Simulation summary

Compound & Symmetry & Case & lab value & Functional & Result \\
\hline
WO$_{2}$Te & P4/mmm & - & - & DFT-PBE & volume 20.0 Å³/atom \\
MoW$_{3}$Se$_{3}$Te$_{5}$ & Pm & +1.6% strain along [010], no Poisson relaxation & - & PBE+D3(BJ) & N(E) within ~0.4 eV of E$_{F}$ 0.292 states/eV per atom; strain energy 2.335 meV per atom; applied uniaxial stress (σ > 0 for tension) 2.214 GPa \\
InGa4AlN6 & Cm & +2% biaxial strain in the (010) plane & - & HSE06@PBE & calculated smallest valence-to-conduction band gap at the same k-point 2.430 eV \\
Al$_{8}$NiCuMo$_{2}$ & P4/mmm & - & - & WC & calculated E$_{g}$ 0.00 eV \\
GaAl7P8 & Pm & +1% uniaxial strain along [010] & - & DFT-PBEsol & wavenumber of the lowest-lying optical phonon at the Brillouin zone centre (negative if imaginary) 90.27 1/cm; mean high-frequency relative permittivity 8.661; long-wavelength index of refraction (isotropic average) 2.943 \\
MoTiZr$_{2}$N$_{4}$ & I$\bar{4}$m2 & under biaxial strain of +1% in the (001) plane & - & DFT-PBEsol & volume 10.9 Å³/atom \\
Fe4N & Pm-3m & - & saturation moment per atom 1.8 μB & hybrid DFT (HSE06) & net magnetization 2.19 μB/atom \\
VNb$_{2}$Ti$_{2}$N$_{5}$ & I4mm & (100) biaxial strain, ε$_{∥}$ = +2%, ε$_{⊥}$ = 0 & - & PET-OMat-S (machine-learned potential) & strain energy 14.65 meV per atom; average in-plane stress (σ$_{xx}$ + σ$_{yy}$)/2 (tensile > 0) 10.97 GPa \\